Simulation summary

Pt$_3$La$_2$Ge in Pmm2, No. 25 by r²SCAN → ε$_1$ at 633 nm -0.94, imaginary permittivity ε″ at 633 nm 15
ZnPd$_3$La$_2$ in Fmmm, No. 69 by r²SCAN → ε$_1$ at 633 nm 1.3, imaginary permittivity ε″ at 633 nm 14
IrRhBa$_2$ in R3m, No. 160 by r2SCAN+rVV10 → ε$_1$ at 633 nm 5.2, imaginary permittivity ε″ at 633 nm 11
Sr5CaZn6 in Cmmm by r²SCAN → ε$_1$ at 633 nm -6.6, imaginary permittivity ε″ at 633 nm 12
Sc$_6$Ge$_2$PTe$_3$ in C2/m, No. 12 by r²SCAN → ε$_1$ at 633 nm 5.6, imaginary permittivity ε″ at 633 nm 15
Co8MnS8 in Fm-3m by r²SCAN → ε$_1$ at 633 nm -2.2, imaginary permittivity ε″ at 633 nm 19
RhWTaTi in F-43m, No. 216 by r²SCAN → ε$_1$ at 633 nm 19, imaginary permittivity ε″ at 633 nm 39
Al$_6$ZnAg$_{12}$ in R-3, No. 148 by r²SCAN → ε$_1$ at 633 nm -18, imaginary permittivity ε″ at 633 nm 18
ZnIrScY in F-43m, No. 216 by r²SCAN → ε$_1$ at 633 nm 0.46, imaginary permittivity ε″ at 633 nm 8.3
GaAg$_6$Ca$_{12}$ in Im-3, No. 204 by r²SCAN → ε$_1$ at 633 nm -8.8, imaginary permittivity ε″ at 633 nm 11
SrRhIrSn2 in P4/nmm by r²SCAN → ε$_1$ at 633 nm -5.9, imaginary permittivity ε″ at 633 nm 13
Pd$_9$Ca$_3$B$_2$As in P-3m1, No. 164 by r²SCAN → ε$_1$ at 633 nm -1.4, imaginary permittivity ε″ at 633 nm 16
BiHfMg$_{14}$ in P-6m2, No. 187 by r²SCAN → ε$_1$ at 633 nm -20, imaginary permittivity ε″ at 633 nm 24
Ga$_3$Rh$_4$Ca$_2$Ge in P-4m2, No. 115 by r²SCAN → ε$_1$ at 633 nm -5.8, imaginary permittivity ε″ at 633 nm 19
Al$_3$Ru$_4$Sc$_2$ in P-3m1, No. 164 by r²SCAN → ε$_1$ at 633 nm 1.7, imaginary permittivity ε″ at 633 nm 25
Al$_2$Pt$_4$PdY in I4/mmm, No. 139 by r²SCAN → ε$_1$ at 633 nm 3.6, imaginary permittivity ε″ at 633 nm 24
Al$_5$RhSc$_6$ in Cmmm, No. 65 by r²SCAN → ε$_1$ at 633 nm -0.21, imaginary permittivity ε″ at 633 nm 24
Mg3Au2Ga2 in Cmmm by r²SCAN → ε$_1$ at 633 nm -21, imaginary permittivity ε″ at 633 nm 15
BiPd$_3$Sb$_2$ in Cmcm, No. 63 by r²SCAN → ε$_1$ at 633 nm -16, imaginary permittivity ε″ at 633 nm 13
CeB$_2$C in R-3m, No. 166 by r²SCAN → ε$_1$ at 633 nm 4.4, imaginary permittivity ε″ at 633 nm 15
SnNi$_2$Mg$_6$ in Immm, No. 71 by r²SCAN → ε$_1$ at 633 nm -9.0, imaginary permittivity ε″ at 633 nm 23
PtPd$_2$Ge in P4/mmm, No. 123 by r²SCAN → ε$_1$ at 633 nm 12, imaginary permittivity ε″ at 633 nm 52
AlMnSr$_2$O$_6$ in Fm-3m, No. 225 by r2SCAN+U → ε$_1$ at 633 nm 3.3, imaginary permittivity ε″ at 633 nm 0.15
GaCu$_3$Pt$_{12}$ in P4/mmm, No. 123 by r²SCAN → ε$_1$ at 633 nm -17, imaginary permittivity ε″ at 633 nm 22